When La2MnIr4Si3 [P-4m2] is calculated with r²SCAN, the N(E_F) with SOC is 0.52 per eV per atom and the SOC-corrected cohesive energy is 6.05 eV/atom.

When Mg23Al30 [R-3] is calculated with r²SCAN (remark: metallic, and in good metals electrons carry most of the heat), the B/G ratio is 3.03, the longitudinal speed of sound is 6.28 km s⁻¹, the sound velocity v_T (shear mode) is 3.01 km s⁻¹, the average sound velocity is 3.38 km s⁻¹, the θ_D is 378 K and the minimum phonon thermal conductivity is 0.97 W/m·K.

When CrPSe [P2_13] is calculated with r²SCAN, the V_zz(Se) is 26.9 ×10²¹ V/m² and the asymmetry parameter η of the Se EFG tensor is 0.00.

When BaAg2SiTeSe3 [Cm] is calculated with r2SCAN+rVV10 shifted to the HSE06 gap, the n_∞ is 2.63, the high-frequency relative permittivity is 6.94, the refractive index at a wavelength of 589 nm is 2.91, the birefringence in the long-wavelength limit is 0.238, the birefringence (λ = 589 nm) is 0.320 and the threshold energy for direct absorption of 1 per micrometer is 2.36 eV.

We ran r²SCAN on La4Rh2Zn5 [P2/m] and found that its D(E_F) is 0.72 per eV per atom.

When TiZn6 [R-3m] is calculated with r²SCAN, the plasma energy ħω_p is 4.54 eV, the v_F,rms is 4.96 ×10⁵ m/s, the ρ_0λ product is 12.8 ×10⁻¹⁶ Ω m², the minimum plasma frequency is 4.17 eV, the maximum plasma frequency is 4.71 eV and the product of bulk resistivity and mean free path (ρ_0λ) along the optimal axis is 12.0 ×10⁻¹⁶ Ω m².

We ran r²SCAN on Zr5Au3B [P6_3/mcm] and found that its V_zz(B) is 0.91 ×10²¹ V/m², its asymmetry parameter η of the B EFG tensor is 0.00, its B NQCC (absolute value) is 0.893 MHz and its maximum boron nuclear quadrupole resonance (NQR) frequency is 0.446 MHz.

We ran r2SCAN+rVV10 on chromic anhydride [P2_1/c] and found that its electron mass parallel to the b-axis is 0.89 m_e, its electron effective mass in a direction tilted 13 degrees from the a axis is 6.2 m_e and its electron effective mass along a direction 13° from the reciprocal axis c* is 15 m_e.

When KHf2Te4 [C2/m] is calculated with r2SCAN+rVV10, the D(E_F) is 0.37 per eV per atom.

When Fr2Ga2As2O [C2/m] is calculated with HSE, the theoretical band-gap energy is 1.57 eV.

We ran r2SCAN+U on Fr3PuF7 [Cm] and found that its per-atom electron population of the occupied Pu(6d) states is 1.2, its barycentre of the filled part of the Pu 6d band referenced to the valence band edge E_v is -3.36 eV, its per-atom electron population of the occupied Pu(5f) states is 4.6, its barycentre of the filled part of the Pu 5f band referenced to the valence band edge E_v is -1.06 eV, its per-atom electron population of the occupied F(2p) states is 5.6 and its barycentre of the filled part of the F 2p band referenced to the valence band edge E_v is -2.42 eV.

We ran r²SCAN on Sr2Ag3AuSn4 [P-4m2] and found that its σ_abs/V for a small spherical nanoparticle in water at λ = 400–700 nm is 23 μm²/μm³ and its σ_abs/V for a small spherical nanoparticle in water at λ = 700–1350 nm is 6.4 μm²/μm³.

We ran r²SCAN on YbRhIn [Pnma] and found that its ε_2 at 0.5 eV excluding the intraband (Drude) term is 95, its ε_2 at 0.75 eV excluding the intraband (Drude) term is 59, its ε_2 at 1 eV excluding the intraband (Drude) term is 37, its ε_2 at 1.25 eV excluding the intraband (Drude) term is 29, its ε_2 at 1.5 eV excluding the intraband (Drude) term is 23 and its ε_2 at 2 eV excluding the intraband (Drude) term is 16.

We ran r2SCAN+rVV10 shifted to the HSE06 gap on praseodymium tribromide [P6_3/m] and found that its n_∞ is 2.08, its high-frequency relative permittivity is 4.31, its refractive index at a wavelength of 589 nm is 2.14, its birefringence in the long-wavelength limit is 0.045, its birefringence (λ = 589 nm) is 0.048 and its reciprocal dispersive power is 24.

We ran r²SCAN on Rh4CuGa3 [R-3m] and found that its product of resistivity and electron mean free path along the least favourable axis is 15.0 ×10⁻¹⁶ Ω m².

We ran r²SCAN on Zr2Pd2P3 [C2/m] and found that its σ_abs/V for a small spherical nanoparticle in water at λ = 400–700 nm is 14 μm²/μm³ and its σ_abs/V for a small spherical nanoparticle in water at λ = 700–1350 nm is 4.9 μm²/μm³.